formula, symmetry, case, theory, remark, result
H-terminated Si0.5Ge0.5(100)-(2×1) (one H per dimer atom), -, "recoil ejection of GeH from the surface, kick along the outward normal to the group GeH as a whole, which has 2 Ge-Ge and 1 Ge-Si bonds to the surface and whose Ge lies 1.45 Å below the highest atom, 1.22 nm² cell at 0 K, one trajectory after a recoil of 8.735 eV", r2SCAN molecular dynamics, -, pull-back force on GeH at 10.65 fs 2.98 eV/Å; pull-back force on GeH at 22.46 fs 4.07 eV/Å; pull-back force on GeH at 36.44 fs 3.26 eV/Å; pull-back force on GeH at 52.53 fs 1.40 eV/Å; pull-back force on GeH at 72.01 fs 1.46 eV/Å; pull-back force on GeH at 93.03 fs 1.35 eV/Å
the gas-phase dissociation MoO(Me-amd)⁻ → Mo(Me-amd)⁻ + O, -, "Me-amd: N,N'-dimethylacetamidinato", ωB97M-V//ωB97X-D3(BJ), not checked against measurements; a ground state's spin is unsure, dissociation energy at 0 K 6.96 eV
gas-phase reaction Sb(NiPr2)3 → Sb(NHiPr)(NiPr2)2 + propene, -, -, PBE0-D3(BJ), not checked against measurements, "ΔH‡ (298 K), one step 257.3 kJ mol⁻¹; entropy of activation at 298 K and 1 bar (one step) -8 J/(mol K)"
organosilicate glass (SiCOH) with 25% of its bridges as Si-CH2-Si (Si32C16O48H32 model), -, "reaction Si-C + H2O → Si-OH + H-C of one molecule with one Si-C bond, attack at the Si of one SiO2C2 unit, 1.86 Å bond taken as typical, leaving C attached to 2 H and 2 Si at 108°, 110° and 118° to this bond", r2SCAN+rVV10, this method missed its lab check on reaction energies; the glass is a bond-switching model, E(product) − E(empty glass) − E(free molecule) -0.36 eV
pristine wurtzite ZnO(10-10), -, "reaction WF6 → WF5* + F* (dissociative adsorption), 1.34 nm² simulation cell", r2SCAN+rVV10, not checked against measurements, precursor-state adsorption energy before reaction (negative = bound) -2.15 eV; reaction energy relative to the separated reactants -1.94 eV
OH-terminated m-HfO2(001) (7.6 bridging OH nm⁻²), -, surface O atom (bonded to 2 Hf; accepting an H bond from O; 0.3 Å below the surface's top heavy atom; one of 4 alike), r2SCAN on r2SCAN+rVV10 geometries, -, ground-state Bader charge of O -1.24 e; q_Bader(O) with the core hole (hole charge included) -0.74 e
6-atom Cu cluster on α-cristobalite SiO2(101) with 4.9 Cl per 100 Å², -, minimum-energy piled-up or vertical arrangement, r2SCAN+rVV10, -, shortest Cu-Cu internuclear distance in the cluster 2.25 angstrom; distance to the nearest surface Cl atom 2.30 angstrom; total Bader charge of the cluster 0.07 e; Σm_Hirshfeld over the cluster atoms (spin only) 0.0 μ_B; adhesion energy relative to the free cluster frozen in its supported geometry (positive = bound) 1.51 eV
amorphous phase of TiO2, -, "reaction Ti-O + HF → Ti-F + H-O of one molecule with one Ti-O bond, at one 1.79 Å bond picked for a low product, with the attacked Ti bonded to 5 O, and the leaving O to 2 Ti at an angle of 138° to the bond, in the product", r2SCAN+rVV10, a learned potential made the glass; other bonds change too; the attacked bond doesn't fully break, distance of the departing oxygen atom from the attacked titanium atom 1.96 angstrom; distance between the attacked Ti and the F of the molecule 1.76 angstrom; distance between the F of the molecule and the transferred H 3.27 angstrom; distance of the transferred hydrogen atom from the leaving oxygen atom 0.99 angstrom
CoSi, No. 198, "free-standing 1.31 nm thick (100) film, slab of 24 atomic layers ending in Co/Si on each side, both truncated 0.87 Å above the next Co/Si plane, 300 K, current flow along the in-plane <100> axis of higher conductance, resolved by atomic-sphere projection", r2SCAN meta-GGA, "magnetic here, unlike the bulk, perhaps spuriously; functionals differ widely on its moments", fraction of the ballistic conductance carried by layer 13 from the top (Co) 4.6 %; fraction of the ballistic conductance carried by layer 14 from the top (Si) 0.4 %; fraction of the ballistic conductance carried by layer 15 from the top (Si) 0.4 %; fraction of the ballistic conductance carried by layer 16 from the top (Co) 7.3 %; fraction of the ballistic conductance carried by layer 17 from the top (Co) 8.9 %; fraction of the ballistic conductance carried by layer 18 from the top (Si) 0.6 %
gas-phase adduct of CuI with CH3OH preceding protonolysis to Cu(CH3O) and HI, -, spin singlet, ωB97X-D3(BJ), -, entropy change from the isolated reactants at 298 K and 1 bar -129.7 J/(mol K); Σq_Hirshfeld (atoms of reactant 1) -0.21 e
the aqueous cleavage of the Si-O bond of Si(OH)3-OHf(OH)3 (a cluster model of a silicate of Hf) by F⁻, -, "3 further explicit waters, etchant at 1 mol/L, associative path", ωB97M-V/SMD//B3LYP-D4, "this method missed its lab check; includes the metal's uptake of water; the metal may hold too few waters; forms with a further bridge, which can be much lower, were left out", electronic energy of the pre-reaction complex with respect to the separated reactants -149.6 kJ mol⁻¹; ΔE_elec of TS1 (Si-F formation) vs. separated reactants -86.0 kJ mol⁻¹; relative electronic energy of the adduct intermediate (separated reactants set to zero) -122.5 kJ mol⁻¹; electronic energy of the second transition state (Si–O bond breaking) with respect to the isolated reactants -103.5 kJ mol⁻¹; electronic energy of the product complex relative to the isolated reactants -114.1 kJ mol⁻¹
"amorphous mixed oxide of indium, gallium and zinc in the atomic proportions 10:1:1", -, "O atom (bonded to 4 In; to 3 In without the defect; 2.77 Å from the defect) at interstitial H (charge -1; as a hydroxyl; nearest metals In at 2.4 Å, In at 2.5 Å, In at 2.5 Å, In at 2.6 Å and In at 3.1 Å)", LAK on r2SCAN geometries, "such values missed their lab check; a learned potential made the glass; it may ionize in a larger cell; metals trap two of the electrons, and in HSE06 such forms are almost never as stable as charge +1; includes a lasting rearrangement of the glass", C_Q (e²qQ/h) of ¹⁷O 2.18 MHz
oxygen vacancy near the interface between amorphous Al2O3 and ZnO(11-20), -, "1.7 Å into the amorphous Al2O3 from interface 1, total charge +1, reaction: H in the O vacancy → the vacancy + H on a nearby anion", HSE06 hybrid DFT, one path at one site in one model; not checked against measurements, "Ea,fwd 2.15 eV; Ea,rev 0.32 eV; energy change of the reaction (products minus reactants) 1.83 eV"
a shorted capacitor of wurtzite Al0.67Sc0.33N (0001) between Ti-ended TiN(111) electrodes, -, "8 cation planes thick, ordered alloy with zigzag chains of the rarer cation, rock-salt TiN strained to fit the film, abrupt single-domain model, with 1 N added for each outermost cation at its top interface, polarized toward the top interface, at the interface that the polarization points away from", r2SCAN+rVV10, not checked against measurements; the electrode is strained by up to 5.6%, "number of contacts from film N to electrode Ti, normalized by interface area 25.3 per nm²; shortest N(film)–Ti(electrode) distance 2.19 angstrom; mean contact distance d(N_film–Ti_electrode) 2.30 angstrom; number of contacts from film Al to electrode Ti, normalized by interface area 14.5 per nm²; shortest Al(film)–Ti(electrode) distance 2.63 angstrom; mean contact distance d(Al_film–Ti_electrode) 2.87 angstrom"
trigonal Bi2Pt, No. 157, r²SCAN geometry, PBEsol + Boltzmann transport with a constant relaxation time, "the same calculation in r2SCAN missed its lab check on Hall coefficients for a constant mean free path; without dispersion, so weakly bound layers or chains may lie too far apart", "ordinary Hall coefficient R0 at 295 K in a weak field parallel to a (negative for electron-like carriers) 2.97 ×10⁻¹⁰ m³/C; ordinary weak-field Hall coefficient at 295 K with the field along the c axis (negative for electron-like carriers) 5.73 ×10⁻¹⁰ m³/C; ordinary Hall coefficient R0 in the weak-field limit at 295 K, averaged over directions (negative for electron-like carriers) 3.89 ×10⁻¹⁰ m³/C"
Cu, Fm-3m, "N trapped at a vacancy, vacancies in equilibrium, under 1 bar of N2, if no compound forms", PBEsol on rescaled r2SCAN geometries, not checked against measurements, log10 of the nitrogen solubility (atoms per host atom) at 100 °C -40.5; log10 of the nitrogen solubility (atoms per host atom) at 400 °C -24.0; log10 of the nitrogen solubility (atoms per host atom) at 800 °C -16.3
β-Si3N4 (0001) with surface densities of 6.0 nm⁻² for OH and 6.0 nm⁻² for NH, -, "C atom (in C3H9Si; bonded to 3 H and Si; one of 3 alike) of the adsorbed product of the step O-H* + SiMe3(NMe2) → O-SiMe3* + HNMe2, adsorbate coverage of 0.67 per nm²", HSE06 ΔSCF on r2SCAN+rVV10 geometries, "its lab check passed, but had no case like this; the surface is metastable, as it has a lower form; the product may have lower forms", carbon 1s ionisation energy referred to the adsorbate-free surface's vacuum level after calibration against a single measured line 289.68 eV
Rh, No. 225, "pulled along [111] under a steady isostatic pressure of 8 GPa, otherwise free to deform, stress and strain zeroed after pressurization", r2SCAN meta-GGA, "run without spin, though a magnetic state lies lower at the highest stress", transverse strain ε_[1-10] under an applied tensile strain of 1% -0.2 %; transverse strain ε_[1-10] under an applied tensile strain of 2.5% -0.5 %; transverse strain ε_[1-10] under an applied tensile strain of 5% -0.9 %; transverse strain ε_[1-10] under an applied tensile strain of 7.5% -1.3 %
gas-phase dissociative electron attachment e⁻ + MoCp(OH)2 → Mo(OH)2⁻ + Cp, -, -, B2GP-PLYP-D3(BJ)//ωB97X-D3(BJ), not checked against measurements; a ground state's spin is unsure; spin-contaminated, thermochemical reaction threshold ΔE(0 K) 2.93 eV
MgO, No. 225, "Pd dopant on a Mg site (Pd_Mg), ground-state structure at each charge state q", r2SCAN meta-GGA, not checked against measurements, relaxation volume in charge state 0 5.8 Å^3
Pt, No. 225, "N interstitial (N_i), P_NH3 = P_H2 = 1 bar, solid solution only, compounds not considered", r2SCAN meta-GGA, "this method missed its lab check on heats of solution; run without spin, though r2SCAN would give the crystal moments", log10 of the nitrogen solubility (atoms per host atom) at 100 °C -34.5; log10 of the nitrogen solubility (atoms per host atom) at 400 °C -18.6; log10 of the nitrogen solubility (atoms per host atom) at 800 °C -11.0
"amorphous mixed oxide of indium, gallium and zinc in the atomic proportions 4:2:3", -, "O atom (bonded to 2 In and 2 Zn; 3.04 Å from the defect) at an O vacancy holding one H (charge +1; as H on metal; the missing O was bonded to 3 In and 1 Zn; nearest metals In at 2.1 Å, In at 2.3 Å, Zn at 2.4 Å, In at 2.7 Å and Zn at 3.1 Å)", r2SCAN meta-GGA, "not checked against measurements; a learned potential made the glass; without the cell's charged background, about 0.2 eV higher per unit of positive charge; with the core hole its sign may differ", "initial-state oxygen 1s core-electron binding energy minus its mean value in the film without defects -0.35 eV; O 1s binding energy shift without final-state effects, relative to the same atom in the absence of the defect 0.18 eV"
c-C5H6 adsorbate on the (111) facet of Ni, -, -, RPBE//rev-vdW-DF2, the same calculation in rev-vdW-DF2 missed its lab check, adsorption energy E_ads (negative = bound) -0.25 eV; formation energy referenced to gas-phase CH4 and H2 6.25 eV
OH⁺ + Os + 2e⁻ fragmentation channel of gas-phase Os(OH) under electron ionization, -, -, CCSD(T)//ωB97X-D3(BJ), "not checked against measurements; includes a large, rough spin-orbit shift", thermochemical reaction threshold ΔE(0 K) 16.44 eV